DFT results

Calculations on C₂NbTa (P4/mmm) (at 10 GPa) with PBEsol yield a DOS within ~0.2 eV of EF of 0.321 states/eV per atom and a ⟨vF⟩ of 8.861 10⁵ m/s.
With PBE+U, we obtain for Cu₂F₇LiV (C2/c) a net magnetic moment μ of 0.09 μ_B/atom.